Sn2SrPbO6 (space group P4/mmm, #123) by GGA-PBE (remark: doubtful) → hole eff. mass (directional harmonic avg.) 1.382 m_e
InAl5As5P (space group Cm, #8) by GGA-PBE → hole eff. mass (directional harmonic avg.) 0.236 m_e
rh-diindium trioxide by r2SCAN+D3(BJ) (remark: doubtful) → hole eff. mass (directional harmonic avg.) 1.701 m_e
Al4In2As3P3 (space group P3m1, #156) by GGA-PBE → hole eff. mass (directional harmonic avg.) 0.247 m_e
Sn3S2Se4 (space group Cm, #8), 2D slab, number of layers: 1 by GGA-PBEsol → hole eff. mass (directional harmonic avg.) 0.412 m_e
FeTeSe (space group Pmn2_1, #31) by r²SCAN → hole eff. mass (directional harmonic avg.) 0.537 m_e, energy of mixing ΔE_mix (reference states: FeTe2 and FeSe2, both in space group Pnnm) 24.83 meV per atom
Sr2HfZrS2O4 (space group I4/m) by BLYP (remark: doubtful) → hole eff. mass (directional harmonic avg.) 3.594 m_e
K4BePAs (space group R3m) by RPBE+D3 (remark: doubtful) → hole eff. mass (directional harmonic avg.) 2.838 m_e
ZrHfBr4Cl4 (space group P2, #3) by PBE+D3(BJ) (remark: doubtful) → hole eff. mass (directional harmonic avg.) 1.594 m_e
ScSb3Se2Te4 (space group Pm, #6) by rev-vdW-DF2 → hole eff. mass (directional harmonic avg.) 0.193 m_e
Al4In6As8SbP (space group P1, #1) by PBEsol+D3(BJ) → hole eff. mass (directional harmonic avg.) 0.092 m_e
LiNaO8Cl2 (space group Amm2, #38) by SCAN (remark: doubtful: the cell isn't fully relaxed) → hole eff. mass (directional harmonic avg.) 3.800 m_e
WSTe (space group P-3m1, #164), 2D slab, thickness of 5 layers by PBE+D3(BJ) (remark: doubtful: the gap is so narrow that the bands may be inverted) → hole eff. mass (directional harmonic avg.) 0.467 m_e
Ge4SnSiN8 (space group Pm) by GGA-PBEsol (remark: doubtful) → hole eff. mass (directional harmonic avg.) 4.740 m_e
MgCdCl4 (space group C2/m, #12), 2D slab, number of layers: 1 by PBE+D3(BJ) (remark: doubtful) → hole eff. mass (directional harmonic avg.) 1.120 m_e
SnZnSe2 (space group R3m) by GGA-PBE → hole eff. mass (directional harmonic avg.) 0.271 m_e
CdPbTe2 (space group R3m, #160) by PBE+D3(BJ) → hole eff. mass (directional harmonic avg.) 0.342 m_e, arithmetic mean of the Voigt and Reuss shear moduli 5.68 GPa, VRH Young's modulus 15.38 GPa, C11 36.05 GPa, C12 13.52 GPa
Zr2SrBaO6 (space group Cmmm, #65) by GGA-PBE → hole eff. mass (directional harmonic avg.) 1.285 m_e
K4IBr2Cl (space group I4/mmm, #139) by PBE+D3 → hole eff. mass (directional harmonic avg.) 0.852 m_e
In2SiGeO7 (space group Imma, #74) by DFT-LDA → hole eff. mass (directional harmonic avg.) 4.059 m_e
Al6AsP5 (space group P31m, #157) by r²SCAN → hole eff. mass (directional harmonic avg.) 0.427 m_e
Cd3MgS4 (space group Pm-3m, #221) by r²SCAN → hole eff. mass (directional harmonic avg.) 0.488 m_e, highest zone-center phonon frequency of the computed cell 269.9 cm⁻¹, energy of mixing ΔE_mix (reference states: CdS and MgS, both in space group Fm-3m) 21.82 meV per atom
boron monoarsenide (BAs) (space group P3m1, #156), 2D slab, thickness of 3 layers by DFT-LDA (remark: doubtful) → hole eff. mass (directional harmonic avg.) 0.146 m_e
PtSnZr2S8 (space group C2/m, #12), 2D slab, thickness of 2 layers by r2SCAN+D3(BJ) (remark: doubtful) → hole eff. mass (directional harmonic avg.) 0.554 m_e